Simulation summary

Crystal; Symmetry; Theory; Average distance from In to its 8 nearest neighbors [Å]
HgIn2SnI4; C2/m; r2SCAN; 3.520
Sc3Ir3Co3Al2In; Imm2; r2SCAN; 2.734